Computed values

Formula	Space group	System	Theory	Remark	Result	measured
tetragonal Cd2SSe	I-42d	-	PET-OMat-S (machine-learned potential)	-	enthalpy of formation -0.63 eV atom⁻¹	-
RbNaZn2P2	P4mm	-	optB88-vdW	-	conduction-band effective mass 0.10 m0	-
GeSiO4	Cmmm	at 8 GPa	DFT (r2SCAN)	-	mean atomic volume 8.3 Å³ per atom	-
tetragonal MgHgZn2Se4	P-4m2	(001)-plane biaxial strain: -4.5%, cell clamped out of plane	r2SCAN50	-	calculated band gap E_g 4.34 eV	-
cotunnite HfO2	Pnma	-	TM	-	enthalpy of formation -3.60 eV atom⁻¹	HfO2 (monoclinic, P21/c): formation enthalpy -1144.7 kJ/mol (298 K)
trigonal Si5C	P3m1	+0.8% isotropic strain within the (0001) plane	DFT (r2SCAN)	-	perpendicular strain ε_⊥ along the (0001) normal -0.306 %	-
rhombohedral Zr2PdN	R3m	at the lattice parameters of Ti2PdN	DFT (PBEsol)	-	product of resistivity and electron mean free path in the ab plane 11.04 10⁻¹⁶ Ω m²; c-axis resistivity scaling figure of merit (ρ_0λ) 44.31 10⁻¹⁶ Ω m²	-
rhombohedral Pb2ZrNbO6	R3m	-	hybrid DFT (HSE06)	-	mean atomic volume 13.9 Å³ per atom	-
monoclinic SrSF6	C2	-	DFT (PBEsol)	-	calculated band gap E_g 4.47 eV	-
tetragonal TiRuPdGa	I-4m2	at the lattice parameters of ZrRuPdGa	DFT (r2SCAN)	-	resistivity ρ at 300 K 31.8 μΩ cm	-
rhombohedral InAlN2	R-3m	+2.4% isotropic strain within the (0001) plane	DSH	-	calculated band gap E_g 2.65 eV	Al0.5In0.5N (alloy, wurtzite, P63mc): optical gap 2.56 eV (film, sputtered on sapphire, degenerate n-type 10^20-10^21 cm-3, Burstein-Moss shifted)
monoclinic AlB2N3	Cm	[100] axis strained uniaxially by -2%	DFT-LDA	-	calculated min. direct gap 3.251 eV	-
tetragonal GaAl4As2Bi3	I-4m2	-	DFT (r2SCAN)	-	C13 39.50 GPa; C33 83.04 GPa; C44 38.87 GPa; Poisson's ratio (Voigt–Reuss–Hill average) 0.255; aggregate compressional wave velocity V_P 4.141 km/s; polycrystalline shear wave velocity 2.375 km/s	-
Hf2WIn	P4/mmm	-	AM05	without LO-TO splitting	highest Γ-point phonon frequency 172 1/cm	-
tetragonal AuPd2In3	P4/mmm	-	HSEsol+SOC	-	density of electronic states g(E) within roughly 0.2 eV on either side of the Fermi level 0.220 states/eV per atom	-
monoclinic LaGaAl	C2/m	-	DFT (PBEsol)	-	density of electronic states g(E) within roughly 0.2 eV on either side of the Fermi level 0.477 states/eV per atom; modulus of rigidity (Hill average) 41.66 GPa; VRH Young's modulus 103.8 GPa; ħω_p (directional average) 2.720 eV; orientation-averaged ρλ product 25.90 10⁻¹⁶ Ω m²; Poisson's ratio (Voigt–Reuss–Hill average) 0.246	-
cubic Na2SrOsO6	Fm-3m	-	r2SCAN+D3(BJ)	-	conduction-band effective mass 0.80 m0	-
monoclinic ScSb2Se2S2Br	C2/m	[010] axis strained uniaxially by +2%	r2SCAN+D3(BJ)	without LO-TO splitting	highest Γ-point phonon frequency 291 1/cm	-
alpha-MnSe	-	-	MGGAC	not the ground state	magnetization M 2.50 μ_B/atom	-
trigonal Cd4Zn2Se5Te	P3m1	2 GPa	DFT (PBEsol)	-	minimum optical phonon frequency ω_min at the Γ point (imaginary modes negative) 19.72 1/cm	-
orthorhombic RbPS3	Immm	-	DFT (r2SCAN)	-	mean atomic volume 28.3 Å³ per atom	-
hexagonal SrAg2Al3	P6/mmm	-	SG4	-	calculated band gap E_g 0.00 eV	-
rhombohedral CsInC2S6	R-3	-	DFT (r2SCAN)	-	mean atomic volume 26.9 Å³ per atom	-
ZrS2	Fd-3m	-	SevenNet-0 (machine-learned potential)	-	enthalpy of formation -1.49 eV atom⁻¹	ZrS2 (P-3m1): formation enthalpy -135.3 kcal/mol (298 K)